First-principles data

CuInHfO<sub>4</sub> in Pmc2<sub>1</sub>, no. 26 / r2SCAN meta-GGA / density of states within about 0.4 eV of the Fermi energy 0.200 states/eV per atom
In<sub>2</sub>Al in Fddd, no. 70, neutral Al<sub>i</sub> defect, 36 atoms per supercell / r2SCAN+D3(BJ)-ATM+SOC / density of states within about 0.4 eV of the Fermi energy 0.408 states/eV per atom
CaLa<sub>2</sub>Zn in P4/mmm, no. 123, neutral La<sub>Ca</sub> defect, 32 atoms per supercell / HSE06 hybrid DFT / density of states within about 0.4 eV of the Fermi energy 0.861 states/eV per atom
LaRu in P6<sub>3</sub>/mmc, no. 194, neutral Xe<sub>i</sub> defect, 32 atoms per supercell / HSE03 (remark: doubtful) / density of states within about 0.4 eV of the Fermi energy 0.486 states/eV per atom
Ca<sub>2</sub>Au<sub>4</sub>Zn<sub>3</sub>Sn in P-4m2, no. 115 / DFT (PBEsol) / density of states within about 0.4 eV of the Fermi energy 0.391 states/eV per atom
ordered FeGa<sub>4</sub>Al<sub>0.5</sub>In<sub>0.5</sub> in I4/m, no. 87 / DFT (PBEsol) / density of states within about 0.4 eV of the Fermi energy 0.588 states/eV per atom / spin polarisation in the vicinity of the Fermi level -26.17 % / maximum local spin moment 0.929 μ_B
Sc<sub>3</sub>Sb<sub>2</sub>Te in C2/m, no. 12, As<sub>Sb</sub> defect, site fraction 1/10 / r2SCAN meta-GGA / density of states within about 0.4 eV of the Fermi energy 0.402 states/eV per atom
Fe2O3 in R-3c, F substituting for O, 4.17% F / r2SCAN+rVV10 / density of states within about 0.4 eV of the Fermi energy 0.285 states/eV per atom / spin polarisation in the vicinity of the Fermi level -90.45 % / maximum local spin moment 4.056 μ_B
Zr<sub>2</sub>C in P-3m1, no. 164, Ti<sub>Zr</sub> defect, 25% Ti substitution / TM / density of states within about 0.4 eV of the Fermi energy 0.829 states/eV per atom
LaIrO<sub>5</sub> in C2/c, no. 15, N<sub>O</sub> defect (site 1 of 3), 5% N substitution / HSE06 hybrid DFT / density of states within about 0.4 eV of the Fermi energy 0.021 states/eV per atom / spin polarisation in the vicinity of the Fermi level 60.31 % / total magnetization of the cell 5 μ_B / maximum local spin moment 0.771 μ_B
ordered Hf<sub>0.5</sub>Zr<sub>0.5</sub>Cu<sub>3</sub> in Pmm2, no. 25 / r2SCAN+SOC / density of states within about 0.4 eV of the Fermi energy 0.464 states/eV per atom
Cu<sub>6</sub>Zn in R-3, no. 148, Cd<sub>Zn</sub> defect, site fraction 1/4 / DFT (PBEsol) / density of states within about 0.4 eV of the Fermi energy 0.303 states/eV per atom
Zr3SiC in Cmcm / vdW-DF / density of states within about 0.4 eV of the Fermi energy 0.652 states/eV per atom
Ti<sub>6</sub>Ru<sub>7</sub>Al<sub>16</sub> in Fm-3m, no. 225, neutral v<sub>Ti</sub> defect, 29 atoms per supercell / HSE06 hybrid DFT / density of states within about 0.4 eV of the Fermi energy 0.357 states/eV per atom
CaAu<sub>4</sub>Al<sub>8</sub>Si in P4mm, no. 99, Pt<sub>Au</sub> defect (site 4 of 4), site fraction 1/8 / HISS / density of states within about 0.4 eV of the Fermi energy 0.232 states/eV per atom
ordered Ca<sub>4</sub>LaY<sub>3</sub>Te<sub>7.5</sub>S<sub>0.5</sub> in Cm, no. 8 / r2SCAN meta-GGA / density of states within about 0.4 eV of the Fermi energy 0.429 states/eV per atom
D88 Zr<sub>5</sub>Si<sub>3</sub>, Ca<sub>Zr</sub> defect (8-fold site), 5% Ca substitution / DFT-LDA / density of states within about 0.4 eV of the Fermi energy 0.567 states/eV per atom
Sr<sub>3</sub>Ta<sub>4</sub>O<sub>12</sub> in Im-3, no. 204, neutral v<sub>Ta</sub> defect, 38 atoms per supercell / r2SCAN meta-GGA / density of states within about 0.4 eV of the Fermi energy 0.176 states/eV per atom
TiTaSi in P31m / BEEF-vdW (remark: doubtful: the average over energy may be far from the value at the Fermi level itself, and can even change the other way) / density of states within about 0.4 eV of the Fermi energy 0.800 states/eV per atom
TiVGe in Pnma, no. 62 / DFT-LDA / density of states within about 0.4 eV of the Fermi energy 0.699 states/eV per atom
PtAgCuAl3 in Pmm2, neutral Pt-on-Ag antisite, 24-atom cell / r2SCAN-L / density of states within about 0.4 eV of the Fermi energy 0.397 states/eV per atom
ScPdCuSn in F-43m / OFR2 / density of states within about 0.4 eV of the Fermi energy 0.361 states/eV per atom
ScTiIrNi in F-43m, no. 216, neutral Ti<sub>Ir</sub> defect, 32 atoms per supercell / DFT (PBEsol) / density of states within about 0.4 eV of the Fermi energy 0.936 states/eV per atom / spin polarisation in the vicinity of the Fermi level 0.07 % / total magnetization of the cell 2.544 μ_B / maximum local spin moment 1.022 μ_B
Rh2CoAl3 in P4/mmm, neutral Rh-on-Co antisite, 24-atom cell / DFT-LDA / density of states within about 0.4 eV of the Fermi energy 0.315 states/eV per atom / total magnetization of the cell 0.000 μ_B / maximum local spin moment 0.000 μ_B